r2SCAN run on CrRh3Ir12 in P4/mmm finished: calculated electronic band gap Eg with SOC included = 0.00 eV
r2SCAN run on Pd₄BiAs in C2/c finished: E_form = -0.28 eV per atom
r2SCAN + SOC run on K3Mg2F7 in I4/mmm finished: spin splitting of the valence band = 0.00 meV, valence-band spin-splitting coefficient α = 0.00 eV Å, SOC-induced conduction-band spin splitting = 0.00 meV, spin-splitting coefficient αCB = 0.00 eV Å
r2SCAN+rVV10 run on CsAgZnS₂ in Cmme finished: electron effective mass = 0.49 m_e
r2SCAN run on Hf₃Te in I4̄ finished: zz component of the Te electric-field-gradient tensor in its principal axis system = 6.08 ×10²¹ V/m², Te quadrupolar asymmetry parameter ηQ = 0.81
r2SCAN run on HfNbRu₂ in Pmma finished: m(Nb) = 0.05 μB
HSE06 run on Ag3BiSb2S6 in P-1 finished: calculated direct band gap = 1.97 eV, calculated electronic band gap Eg with SOC included = 1.55 eV, calculated smallest same-k valence-to-conduction gap with SOC = 1.58 eV
r2SCAN run on Ti₂Se₃ in R3̄c finished: Curie point temperature = 680 K, molecular-field ordering temperature = 854 K, Curie-Weiss temperature θCW = 854 K, energy span of the magnon dispersion = 633 meV
r2SCAN run on HfRu₄Zn₂Ge in P4/mmm finished: average QTAIM charge of Hf = 1.63 e, average QTAIM charge of Ru = -0.60 e, average QTAIM charge of Zn = 0.28 e, average QTAIM charge of Ge = 0.21 e
HSE06 run on Li2CdCoF6 in R3 finished: calculated band gap Eg = 4.34 eV
HSE06 run on Tl₄ZrS₄ in P1̄ finished: calculated direct band gap = 2.13 eV, calculated electronic band gap Eg with SOC included = 1.97 eV, calculated smallest same-k valence-to-conduction gap with SOC = 2.01 eV
r2SCAN run on Ba4Pd3Ag in Pmm2 finished: σ_abs/V for a small spherical nanoparticle in water at λ = 400–700 nm = 21 μm²/μm³, σ_abs/V for a small spherical nanoparticle in water at λ = 700–1350 nm = 7.8 μm²/μm³
r2SCAN+rVV10 run on Eu(NH₃)₂(BH₄)₂ in Pbcn finished: electron effective mass = 0.70 m_e
HSE06 run on MgCo₄(P₂O₇)₄ in P1 finished: calculated band gap Eg = 0.50 eV
r2SCAN run on RhZn₂Al in I4̄m2 finished: mean Bader atomic volume of rhodium = 20.8 Å^3, mean Bader atomic volume of zinc = 13.0 Å^3, mean Bader atomic volume of aluminum = 7.8 Å^3
r2SCAN run on La₇Fe₄C₉ in C2/m finished: E_form = -0.25 eV per atom
r2SCAN run on Cu₂BS₃ in Cmc2₁ finished: G = 36.1 GPa, modulus of elasticity = 97.0 GPa, Poisson's ratio = 0.34, volumetric mass density = 4.26 g/cm3, hydrostatic bulk modulus = 103 GPa, universal anisotropy = 0.37
r2SCAN run on FeCo₃ in C2/m finished: E_form = -0.10 eV per atom
r2SCAN run on Ti₂AgN in Cmcm finished: E_form = -1.03 eV per atom
r2SCAN+rVV10 run on TbScSb in P4/nmm (remark: 4f moments left out) finished: log-log slope of magnetic moment versus volume = 2.14, hydrostatic bulk modulus = 76.5 GPa
r2SCAN run on SrCaGa in Pnma finished: mean Bader atomic volume of strontium = 26.4 Å^3, mean Bader atomic volume of calcium = 22.4 Å^3, mean Bader atomic volume of gallium = 52.3 Å^3
r2SCAN run on BaAlV₂O₈ in P3̄m1 finished: 5d-projected local density of states at the Fermi level per eV per barium atom = 0.026, 3p-projected local density of states at the Fermi level per eV per aluminum atom = 0.003, 3d-projected local density of states at the Fermi level per eV per vanadium atom = 0.019, 2p-projected local density of states at the Fermi level per eV per oxygen atom = 0.60
r2SCAN run on PtCuZn₄ in C2/m finished: E_form = -0.28 eV per atom
r2SCAN run on Co₂PtSn₄ in R3̄m finished: E_form = -0.10 eV per atom